First-principles data

PBEsol+D3(BJ) gives SrCa2Zn2P4 (space group C2/m, No. 12) (remark: doubtful: it includes the strain energy of another functional's geometry) a formation energy referenced to the C2/m phases of Sr3Zn2P4 and Ca3Zn2P4 of 24.02 meV per atom.